First-principles data

| Crystal | Case | Method | Remark | E(+2/+1) − E_v, m-HfO₂ [eV] |
|---|---|---|---|---|
| V_O–N complex near the m-HfO₂(001)/a-SiO₂ interface | 0.6 Å into the amorphous SiO2 from interface 1 | TASK | one site in one model; the defect moves or rebonds away from this site; includes a wider rearrangement of the stack; its depth differs with its charge; the same calculation in HSE06 missed its lab check | 1.43 |